compound  system  method  remark  result
amorphous indium gallium zinc oxide with an atomic ratio of In:Ga:Zn = 1:1:2  Zn atom (bonded to 4 O at 1.92 to 2.01 Å), pristine, quenched model 1  r2SCAN  such values missed their lab check; a learned potential made the glass  ⁶⁷Zn quadrupolar coupling constant C_Q 20.3 MHz; η (EFG) 0.80
180° ferroelectric domain wall lying in the (21-30) plane of wurtzite Ga<sub>0.500</sub>Sc<sub>0.500</sub>N  IDB*, kink density 1 per 2.5 cells, wall displacement via kink migration, single random-alloy realization, 216 sites  PBEsol on r2SCAN+rVV10 geometries  not checked against measurements  areal energy density of the domain wall 177 mJ/m²
equilibrium in water between reactants [MoOF<sub>4</sub>(OH)]⁻ + HF and products [MoOF<sub>5</sub>]⁻ + H<sub>2</sub>O  -  ωB97M-V/C-PCM//B3LYP-D4 with no outer waters  not checked against measurements, and ωB97M-V/SMD's mean absolute error on binding constants is 8.1 log units  log_10 K (25 °C) 2.1
alpha-quartz SiO<sub>2</sub>  (F<sub>O</sub>–F<sub>i</sub>) defect complex, charge 0, atom: F with 1 Si at 1.59 Å, part of the defect, the higher in binding energy of 2 such  HSE06 ΔSCF on r2SCAN geometries  such values missed their lab check, which had only other elements  F 1s core-level binding energy shift relative to substitutional F on the O site in charge state +1 -3.76 eV
reaction of [Ta(HPO<sub>4</sub>)(OH)<sub>3</sub>(H<sub>2</sub>O)<sub>2</sub>] with H<sub>3</sub>PO<sub>4</sub> in water to give [Ta(H<sub>2</sub>PO<sub>4</sub>)<sub>2</sub>(OH)<sub>3</sub>(H<sub>2</sub>O)] and H<sub>2</sub>O  ligand, in any protonation state: phosphate  ωB97M-V/SMD//B3LYP-D4 with 12 explicit outer waters  not checked against measurements, and ωB97M-V/SMD's mean absolute error on binding constants is 1.8 log units  log_10 K (25 °C) -1.2; standard reaction Gibbs energy at 25 °C 6.6 kJ mol⁻¹
Cl-covered Si(001)-2×1 with rebonded SB steps  reaction H(g) + Cl* → HCl(g) (abstraction by a radical) at a surface Si atom that is rebonded to a step, 4.73 nm² slab cell  transition-state theory on HSE06-D3(BJ)//r2SCAN+rVV10 with a ωB97M-V cluster correction  r2SCAN+rVV10 missed its lab check on barriers  log10 r (r in s⁻¹ per free site), from the gas phase at 1 Torr and 400 °C 1.9; log10 r (r in s⁻¹ per free site), from the gas phase at 1 Torr and 600 °C 2.8; log10 r (r in s⁻¹ per free site), from the gas phase at 1 Torr and 800 °C 3.5; log10 r (r in s⁻¹ per free site), from the gas phase at 1 Torr and 1000 °C 3.9
O located at the Σ7 (321)[-111] symmetrical tilt grain boundary in body-centred cubic Mo  ground-state solute position, one solute per 0.93 nm² of boundary  r2SCAN  -  minimum O-Mo distance from the solute 2.05 Å; q<sub>Bader</sub> of the O solute -1.23 e; oxygen solute atomic volume from Voronoi analysis 12.1 Å3
gas-phase reaction IrH(PF3)4 + NH3 → Ir(NH2)(PF3)4 + H2  -  transition-state theory on ωB97M-V//PBE0-D3(BJ)  not checked against measurements; a lower saddle may have been missed; the barrier from the reactants' complex may be much higher  base-10 logarithm of the per-molecule reaction rate in s⁻¹ at 200 °C and p(co-reactant) = 100 Pa -31.5; base-10 logarithm of the per-molecule reaction rate in s⁻¹ at 300 °C and p(co-reactant) = 100 Pa -25.3; base-10 logarithm of the per-molecule reaction rate in s⁻¹ at 400 °C and p(co-reactant) = 100 Pa -20.9
amorphous solid Cu<sub>80</sub>O<sub>20</sub>  quenched from the melt, no thermal motion  LDA + Kubo-Greenwood on PBEsol geometries  the same calculation in r2SCAN missed its lab check on glasses; a learned potential made the glass  residual (temperature-independent) part of the resistivity 264 μΩ·cm
clean Ru(0001)  reaction Si(nBu)(OH)3 → Si(nBu)(OH)2* + OH* (Si(nBu)(OH)3 = butyltrihydroxysilane), surface cell area 1.01 nm², p = 10 Pa  transition-state theory on rev-vdW-DF2//r2SCAN+rVV10  this method missed its lab check on sticking probabilities  log10 of the first-order rate constant for reaction of the adsorbed species, in s⁻¹, at 250 °C 9.2
amorphous InGaZnO4 of low density (5.53 g/cm³)  Zn atom (neighbours O at 1.88, 1.95, 2.05 and 2.12 Å; nearest metal In at 2.96 Å; 2.42 Å from the defect) at an O vacancy (charge +1; the missing O was bonded to 2 In and 2 Zn; nearest metals In at 1.9 Å, In at 2.2 Å, Zn at 2.4 Å, Zn at 3.1 Å and Zn at 3.6 Å)  LAK on r2SCAN geometries  not checked against measurements; a learned potential made the glass; the isotropic part lacks core polarization; this form is never the stable one in HSE06  contact hyperfine coupling to the Zn-67 nucleus 23.1 MHz; ⁶⁷Zn hyperfine principal value (smallest in magnitude) 20.7 MHz; intermediate-magnitude principal value of the ⁶⁷Zn hyperfine tensor 21.9 MHz; zinc-67 principal hyperfine parameter A of largest magnitude 26.8 MHz
4-layer WSe<sub>2</sub> with AbA BcB CaC AbA stacking  site letters run upward through the stack, cations lowercase and anions uppercase  r2SCAN+rVV10  not checked against measurements  ΔV (electrostatic potential averaged over atomic sites, layer 2 − layer 1, counted from the bottom) -39.8 mV; interlayer charge transfer (electrons moving from layer 1 up to layer 2) 1.33 ×10¹² cm⁻²; ΔV (electrostatic potential averaged over atomic sites, layer 3 − layer 2, counted from the bottom) -48.2 mV; interlayer charge transfer (electrons moving from layer 2 up to layer 3) 1.43 ×10¹² cm⁻²; ΔV (electrostatic potential averaged over atomic sites, layer 4 − layer 3, counted from the bottom) -54.2 mV; interlayer charge transfer (electrons moving from layer 3 up to layer 4) 1.47 ×10¹² cm⁻²
clean α-Al<sub>2</sub>O<sub>3</sub>(0001)  ligand transfer O* + CF4 → O-CF3* + F*, which hands F to a top Al atom (originally bonded to 3 O), lateral cell area of 1.37 nm²  rev-vdW-DF2//r2SCAN+rVV10  not checked against measurements  E<sub>a</sub> from the adsorbed state 1.61 eV; ΔE<sub>TS</sub> (relative to the separated reactants) 1.30 eV; effective barrier, defined as the largest rise from any state to a later state 1.61 eV
clean Cu(111)  C atom (in CO; bonded to O, and to 3 Cu of the surface) of reacted W(CO)6 (split into C5O5W (on Cu) and CO (on Cu)), adsorption density 1.14 nm⁻²  RPBE ΔSCF on r2SCAN+rVV10 geometries  its lab check passed, but had no case like this; other products may be lower  binding energy of the C 1s photoemission line (zero at the Fermi level, calibrated using one measured line) 285.51 eV
bare wurtzite ZnO(10-10)  ordered monolayer of the phosphonic acid C12H27O3P (R-PO(OH)2 → RPO3H* + H*, R = dodecyl, H* on a surface anion), 3.98 molecules per nm², 2 per cell  BEEF-vdW on rev-vdW-DF2 geometries  this kind of calculation missed its lab check; such changes were mostly too negative; a proton has passed between the heads, so the equation gives their average form  work function shift ΔΦ on coating (vacuum-level step, excluding band bending) 0.03 eV
bare (001) surface of monoclinic HfO<sub>2</sub>  etch step *HfF + HF(g) → *HfF-F + H (on 1 O) (HF splitting its H-F bond; once the site has reacted with 1 HF), lateral cell area of 1.06 nm²  r2SCAN+rVV10  the surface is metastable, as it has a lower form  zero-point correction to the adsorption energy before reaction 0.07 eV; ZPVE correction to ΔE<sub>rxn</sub> (product relative to separated reactants) 0.12 eV